Simulation summary

Q: What does HSE06 give for the (010) face of Y2S3 [Pnma] (7.7 Å film)?
A: The E_surf is 0.76 J m-2.

Task: estimate the HSE06 result for the (110) surface of CdZnS2 [Pmc21] (3.4 Å film).
Answer: calculated Eg 3.38 eV

Q: What does PBE0 give for a neutral B interstitial in Sr5Cu2O8 [I4/mmm] (45-atom cell)?
A: The calculated E_gap (HOMO-LUMO) is 0.754 eV and the max. atomic spin moment ms is 0.667 μB.

Task: estimate the PET-OMAD-S (machine-learned potential) result for La2Pd6Zn [P-3m1].
Answer: elastic tensor component C44 17.67 GPa, Poisson's ratio from the Hill-averaged bulk and shear moduli 0.370, longitudinal acoustic velocity (polycrystalline average) 3.865 km/s, aggregate shear-wave velocity VS 1.755 km/s and elastic-constant Debye temperature TD 222.4 K

Q: What does PBEsol give for SiGeC3 [Cm]?
A: The mixing enthalpy with respect to Cm Si2C3 and Cm Ge2C3 is -1.827 meV per atom.

Q: What does PBEsol give for VMoO5 [Cm]?
A: The lowest optical-branch frequency at the BZ center (negative for an imaginary mode) is 151.6 cm-1.

Q: What does PBEsol give for Ir5ZnAl4 [P4/mmm]?
A: The calculated Eg is 0.00 eV.

Task: estimate the vdW-DF-cx result for a (010) film of MnIr5 (about 11 Å thick).
Answer: electron work function 4.93 eV

Q: What does PET-OMat-S (machine-learned potential) give for the (001) face of Ta2Nb9 [C2/m] (12.4 Å film)?
A: The E_surf is 2.36 J m-2.

Task: estimate the HSE06 result for the (010) face of Mg2ZnO3 [Ama2] (11.9 Å film).
Answer: E_surf 0.85 J m-2

Q: What does r²SCAN give for Pt_Ta in wolframite InTaO4 [P2/c] (1 in 4)?
A: The total spin moment per cell is 1 μB and the max. atomic spin moment ms is 0.326 μB.

Task: estimate the HSE06 result for Ta2O5 [C2/m].
Answer: E_form -2.85 eV/atom
Experiment gives Ta2O5 (phase not stated) a formation enthalpy of -489 kcal/mol (298 K).

Task: estimate the SOGGA result for Pb3CdTe4 [R-3m] (remark: doubtful: it includes the strain energy of another functional's geometry).
Answer: E_form -0.30 eV/atom

Q: What does r²SCAN+D3(BJ) give for Bi_Ta in 3R-TaSe2 (11.1% Bi)?
A: The a-axis lattice constant is 3.516 Å, the c lattice constant is 19.31 Å, the mean distance between the dopant and its 6 nearest neighbours is 2.822 Å and the lattice volume change on a per-atom basis is 3.998 %.

Task: estimate the HSE06 result for AuAlGeSe4 [C2].
Answer: V/N 25.0 Å³/atom

Task: estimate the HSE06 result for the (010) face of ScTiGe4 [Amm2] (9.3 Å film).
Answer: DOS near EF (about ±0.2 eV) 0.439 states/eV per atom

Task: estimate the HSE06 result for ZrVMoGa4 [I-4m2].
Answer: E_form -0.43 eV/atom

Task: estimate the WC result for a (001) thin film of ScZnIn2 (about 7 Å thick ({0001} on the underlying hexagonal axes), with Ga for the outermost In).
Answer: DOS near EF (about ±0.2 eV) 0.616 states/eV per atom

Task: estimate the PBEsol result for Ni_Rh in ScRhGa5 [P4/mmm] (1 in 4).
Answer: DOS near EF (about ±0.4 eV) 0.307 states/eV per atom

Task: estimate the r²SCAN result for the (010) face of BeZn3SeTe3 [Cm] (8.3 Å film).
Answer: E_surf 0.27 J m-2

Task: estimate the MACE-MPA-0 (machine-learned potential) result for Ag7AuGa2Sb [Cm].
Answer: GH 14.34 GPa, Young's modulus (Voigt–Reuss–Hill average) 40.37 GPa, Γ-point frequency of the computational cell's topmost phonon branch 136.4 cm-1, mixing enthalpy with respect to C2/m Au8Ga2Sb and C2/m Ag8Ga2Sb -11.96 meV per atom, Poisson's ratio from the Hill-averaged bulk and shear moduli 0.407 and longitudinal acoustic velocity (polycrystalline average) 3.043 km/s

Q: What does r²SCAN give for the (100) face of CaNiGe [P4/nmm] (6.2 Å film)?
A: The E_surf is 0.95 J m-2.

Q: What does MACE-MPA-0 (machine-learned potential) give for Zr4AlIn [Amm2]?
A: The elastic-constant Debye temperature TD is 330.1 K.

Q: What does r²SCAN+rVV10 give for Mo_Fe in L21 FeCo2Ga (1 in 8)?
A: The DOS near EF (about ±0.4 eV) is 0.360 states/eV per atom, the near-EF spin polarization is 17.01 %, the total spin moment per cell is 38.24 μB and the max. atomic spin moment ms is 2.994 μB.